Simulation summary

r2SCAN+rVV10 gives a (0 1 0) slab of monoclinic Sn2CuSb3 (No. 9) (Sn-terminated, with Sb beneath) a workfunction of 4.71 eV.
DFT-r2SCAN gives a (1 0 1) slab of triclinic Ba8Al10O41B12 (No. 2) (terminated by 2 Al (out of Al2O3B3), with 2 O (out of O3B), 2 O, OB (out of O3B), O3B3 (out of Al2O3B3) and O beneath, from the bulk band edges) an E_vac − E_CBM of 2.02 eV.
DFT-r2SCAN predicts that the (0001) surface of Ti2ZnC (P63/mmc) (ending in Zn over Ti) has a workfunction of 4.30 eV.
DFT-r2SCAN predicts that the (100) surface of InGa7O12 (P-1) (ending in O over Ga, O and Ga) has a height of occupied surface states above the valence-band maximum (VBM) of 0.88 eV and an isotropic part of the surface stress tensor (positive for tension) of -1.5 N/m.
r2SCAN+rVV10 predicts that the (001) surface of Cs2WS4 (Pnma) (ending in Cs over 2 S) has an isotropic part of the surface stress tensor (positive for tension) of 0.1 N/m.
DFT-r2SCAN predicts that a (1 0 0) slab of orthorhombic Mg2AsN3 (No. 36) (Mg-terminated, with N beneath, from the bulk band edges) has an E_vac − E_CBM of 1.30 eV.
DFT-r2SCAN gives Ir at infinite dilution in hexagonal magnesium diboride (remark: it replaces Mg; with a chemical potential of -0.22 eV for the replaced atom) a heat of solution ΔH_sol from the pure element of -0.58 eV.
DFT-HSE06 gives a Si–Au defect pair (Si_{i}–Au_{Si}) in Si (silicon) (remark: Au_Si–Si_i(+1) has rearranged away from the named sites; shallow levels aren't counted) a highest charge state in which the defect is stable of 1 e.